Crystal	System	Theory	Remark	Result
adsorbate-free Ru(0001)	Si atom (bonded to H and 3 C) of intact adsorbed SiHMe3, adsorption density 0.99 nm⁻²	PBEsol ΔSCF on r2SCAN+rVV10 geometries	not checked against measurements; at best metastable, as a reacted form is lower	core-level Si 2p3/2 binding-energy shift (relative to Si bonded to H and 3 C in gaseous SiHMe3, after adding the adsorbate-free surface's work function) -0.80 eV
monoclinic HfO<sub>2</sub> (-111) surface after fluorination (18.3 × 10¹⁴ F atoms/cm²)	Si atom (bonded to 2 N and 2 C) of intact adsorbed SiMe2(NMe2)2, adsorption density 0.76 nm⁻²	r2SCAN ΔSCF on r2SCAN+rVV10 geometries	not checked against measurements; the surface is metastable, as it has a lower form; a bond of the surface opens	Si 2p3/2 BE shift vs. Si bonded to 2 N and 2 C in Me2Si(NMe2)2(g) 2.99 eV; initial-state part of the Si 2p3/2 shift (relative to Si bonded to 2 N and 2 C in gaseous SiMe2(NMe2)2) 3.87 eV; final-state (screening) part of the Si 2p3/2 shift (relative to Si bonded to 2 N and 2 C in gaseous SiMe2(NMe2)2) -0.88 eV
clean TiN(100)	Si atom (bonded to 3 C and Cl) of intact adsorbed SiMe3Cl, adsorption density 0.86 nm⁻²	r2SCAN ΔSCF on r2SCAN+rVV10 geometries	not checked against measurements; at best metastable, as a reacted form is lower; the hole is probably overscreened in this small cell	ΔBE(Si 2p3/2) vs. Si bonded to 3 C and Cl in Me3SiCl(g) after adding Φ of the adsorbate-free surface -1.51 eV; final-state (screening) part of the Si 2p3/2 shift (relative to Si bonded to 3 C and Cl in gaseous SiMe3Cl, after adding the adsorbate-free surface's work function) -2.15 eV
bare monoclinic-phase ZrO<sub>2</sub> (-111) substrate	Si atom (in Cl4Si2; bonded to 2 Cl and Si, and to O of the surface; one of 2 alike) of reacted Si2Cl6 (split into Cl4Si2 (on O and Zr) and 2 × Cl (on Zr)), adsorption density 0.75 nm⁻²	r2SCAN ΔSCF on r2SCAN+rVV10 geometries	not checked against measurements; other products may be lower	Si 2p3/2 core-level shift with respect to Si bound to 3 Cl and another Si in gaseous Si<sub>2</sub>Cl<sub>6</sub> -1.38 eV; initial-state contribution to the Si 2p3/2 core-level shift relative to Si bonded to 3 Cl and Si in gas-phase Si<sub>2</sub>Cl<sub>6</sub> -0.45 eV; Si 2p3/2 final-state shift vs. Si with 3 Cl and one Si as nearest neighbors in Si<sub>2</sub>Cl<sub>6</sub> vapor -0.93 eV
a-Al<sub>2</sub>O<sub>3</sub> with OH coverage of 7.2 nm⁻²	Si atom (bonded to 2 F, and to O of the surface) of intact adsorbed SiF2, adsorption density 0.90 nm⁻²	r2SCAN ΔSCF on r2SCAN+rVV10 geometries	not checked against measurements; one small patch, and a learned potential made the glass; the surface is metastable, as it has a lower form; a bond of the surface opens	Si 2p3/2 binding energy shift relative to Si bonded to 2 F in gas-phase SiF<sub>2</sub> -3.05 eV; Si 2p3/2 CLS in the initial-state approximation, relative to Si bonded to 2 F in an isolated SiF<sub>2</sub> molecule -1.31 eV; final-state term of ΔBE(Si 2p3/2) vs. gas-phase SiF<sub>2</sub> (reference Si bonded to 2 F) -1.74 eV
a-SiO<sub>2</sub> with OH coverage of 4.1 nm⁻²	Si atom (in C3H9Si; bonded to 3 C, and to O of the surface) of the adsorbed product of the step O-H* + SiMe3Cl → O-SiMe3* + HCl, adsorption density 0.69 nm⁻²	r2SCAN ΔSCF on r2SCAN+rVV10 geometries	not checked against measurements; one small patch, and a learned potential made the glass; the surface is metastable, as it has a lower form; the product may have lower forms	Si 2p3/2 binding energy shift relative to Si bonded to 3 C and one Cl in gas-phase SiMe3Cl -0.31 eV; initial-state part of the Si 2p3/2 shift (relative to Si bonded to 3 C and Cl in gaseous SiMe3Cl) 0.17 eV; final-state (screening) part of the Si 2p3/2 shift (relative to Si bonded to 3 C and Cl in gaseous SiMe3Cl) -0.48 eV
bare W(110)	Si atom (bonded to O and 3 C) of intact adsorbed SiMe3(OMe), coverage 0.88 per nm²	RPBE ΔSCF on r2SCAN+rVV10 geometries	not checked against measurements; the hole is probably overscreened in this small cell	core-level Si 2p3/2 binding-energy shift (relative to Si bonded to O and 3 C in gaseous SiMe3(OMe), after adding the adsorbate-free surface's work function) 0.06 eV
clean C54-TiSi<sub>2</sub>(001)	Si atom (in SiH2; bonded to 2 H, and to 2 Si and Ti of the surface) of reacted SiH2Cl2 (split into SiH2 (on Si and Ti) and 2 × Cl (on Ti)), adsorption density 0.64 nm⁻²	PBEsol ΔSCF on r2SCAN+rVV10 geometries	not checked against measurements; the thin slab distorts; the surface is metastable, as it has a lower form; other products may be lower	Si 2p3/2 core-level shift relative to Si bonded to 2 H and 2 Cl in gas-phase SiH<sub>2</sub>Cl<sub>2</sub> after adding the work function of the adsorbate-free surface -5.38 eV
clean AlN(10-10)	Si atom (in C2H7Si; bonded to H and 2 C, and to N of the surface) of reacted SiHMe3 (split into C2H7Si (on Al and N) and CH3 (on Al)), adsorption density 1.08 nm⁻²	PBEsol ΔSCF on r2SCAN+rVV10 geometries	not checked against measurements; other products may be lower	core-level Si 2p3/2 binding-energy shift (relative to Si bonded to H and 3 C in gaseous SiHMe3) 0.09 eV
Ir(111)-(2×2) with 0.25 ML of O in fcc sites	Si atom (bonded to O and 3 Ir of the surface) of reacted SiH3 (split into Si (on Ir and O), OH (with O from the slab, with no bond to the surface) and 2 × H (on Ir)), adsorption density 0.98 nm⁻²	PBEsol ΔSCF on r2SCAN+rVV10 geometries	not checked against measurements; other products may be lower	Si 2p3/2 binding energy shift relative to Si bonded to 4 H in gas-phase SiH<sub>4</sub>, with the work function of the adsorbate-free surface added -0.90 eV
clean RuAl(110)	Si atom (in ClSi; bonded to Cl, and to 2 Ru and Al of the surface) of reacted SiCl2 (split into ClSi (on Al and Ru) and Cl (on Al and Ru)), adsorption density 1.00 nm⁻²	RPBE ΔSCF on r2SCAN+rVV10 geometries	not checked against measurements; other products may be lower	Si 2p3/2 binding energy shift relative to Si bonded to 2 Cl in gas-phase SiCl<sub>2</sub>, with the work function of the adsorbate-free surface added -4.82 eV
a-InGaZnO<sub>4</sub> with OH coverage of 6.9 nm⁻²	Si atom (bonded to 4 O, and to O of the surface) of intact adsorbed Si(OEt)4, adsorption density 0.86 nm⁻²	HSE06 ΔSCF on r2SCAN+rVV10 geometries	not checked against measurements; one small patch, and a learned potential made the glass; the surface is metastable, as it has a lower form; partly dissociated, with a bond stretched by over 18%; a bond of the surface opens	core-level Si 2p3/2 binding-energy shift (relative to Si bonded to 4 O in gaseous Si(OEt)4) -0.62 eV
adsorbate-free Cu(111)	Si atom (in Cl2HSi; bonded to H and 2 Cl, and to 3 Cu of the surface) of reacted SiHCl3 (split into Cl2HSi (on Cu) and Cl (on Cu)), adsorption density 1.14 nm⁻²	r2SCAN ΔSCF on r2SCAN+rVV10 geometries	not checked against measurements; other products may be lower	Si 2p3/2 core-level shift relative to Si bonded to H and 3 Cl in gas-phase SiHCl<sub>3</sub>, with the work function of the adsorbate-free surface added -3.86 eV; initial-state part of the Si 2p3/2 shift (relative to Si bonded to H and 3 Cl in gaseous SiHCl3, after adding the adsorbate-free surface's work function) -0.62 eV; final-state (screening) part of the Si 2p3/2 shift (relative to Si bonded to H and 3 Cl in gaseous SiHCl3, after adding the adsorbate-free surface's work function) -3.24 eV
β-Si<sub>3</sub>N<sub>4</sub>(0001) surface with 6.0 NH<sub>2</sub> and 6.0 NH groups per nm²	Si atom (in H2ISi; bonded to 2 H and I, and to N of the surface) of the adsorbed product of the step N-H* + SiH2I2 → N-SiH2I* + HI, adsorption density 0.67 nm⁻²	HSE06 ΔSCF on r2SCAN+rVV10 geometries	not checked against measurements; the product may have lower forms	Si 2p3/2 binding energy shift with respect to Si bound to 2 H and 2 I atoms in gaseous SiH<sub>2</sub>I<sub>2</sub> -2.35 eV
bare Mo(110)	Si atom (in F3Si; bonded to 3 F, and to Mo of the surface) of reacted SiF4 (split into F3Si (on Mo) and F (on Mo)), coverage 0.89 per nm²	RPBE ΔSCF on r2SCAN+rVV10 geometries	not checked against measurements; other products may be lower	Si 2p3/2 binding energy shift relative to Si bonded to 4 F in gas-phase SiF<sub>4</sub>, with the work function of the adsorbate-free surface added -5.36 eV
clean NiAl(110)	Si atom (bonded to 2 H, and to 2 Ni of the surface) of intact adsorbed SiH2I2, adsorption density 1.08 nm⁻²	RPBE ΔSCF on r2SCAN+rVV10 geometries	not checked against measurements; partly dissociated, with a bond stretched by over 18%	Si 2p3/2 core-level shift relative to Si bonded to 2 H and 2 I in gas-phase SiH<sub>2</sub>I<sub>2</sub> after adding the work function of the adsorbate-free surface -3.04 eV
clean NiSi(010) (Pnma setting, b the shortest axis)	Si atom (in SiH3; bonded to 3 H, and to 2 Ni and Si of the surface) of reacted SiH3Cl (split into SiH3 (on Ni and Si) and Cl (on Si)), adsorption density 0.89 nm⁻²	r2SCAN ΔSCF on r2SCAN+rVV10 geometries	not checked against measurements; the thin slab distorts; the surface is metastable, as it has a lower form; other products may be lower	Si 2p3/2 binding energy shift relative to Si bonded to 3 H and Cl in gas-phase SiH<sub>3</sub>Cl, with the work function of the adsorbate-free surface added -3.22 eV; initial-state part of the Si 2p3/2 shift (relative to Si bonded to 3 H and Cl in gaseous SiH3Cl, after adding the adsorbate-free surface's work function) 0.28 eV; final-state (screening) part of the Si 2p3/2 shift (relative to Si bonded to 3 H and Cl in gaseous SiH3Cl, after adding the adsorbate-free surface's work function) -3.50 eV
bare Rh(111)	Si atom (bonded to 3 Rh of the surface) of the adsorbed product of the step SiH3* → SiH2* + H* (earlier: SiH4 dissociates at its bond to H), coverage 1.01 per nm²	PBEsol ΔSCF on r2SCAN+rVV10 geometries	not checked against measurements; two H had left the Si atom beforehand, which the equation doesn't show; the product may have lower forms	Si 2p3/2 binding energy shift relative to Si bonded to 4 H in gas-phase SiH<sub>4</sub>, with the work function of the adsorbate-free surface added -2.94 eV
bare Si(100) slab with p(2×2) dimer buckling	Si atom (in SiH3; bonded to 3 H, and to Si of the surface) of reacted SiH4 (split into SiH3 (on Si) and H (on Si)), adsorption density 0.85 nm⁻²	PBEsol ΔSCF on r2SCAN+rVV10 geometries	not checked against measurements; other products may be lower	Si 2p3/2 binding energy shift relative to Si bonded to 4 H in gas-phase SiH<sub>4</sub> -1.90 eV